r2SCAN+rVV10 gives the reaction In* + 3 HCl(g) + NMe3(g) → In vacancy holding 3 H + InCl3(NMe3)(g) at a top In atom (originally bonded to 5 O) on bare bixbyite In2O3(111) (1.78 nm² cell) (remark: not checked against measurements; the last uptake includes an O atom's return to its site) an overall reaction energy per atom removed of -2.94 eV.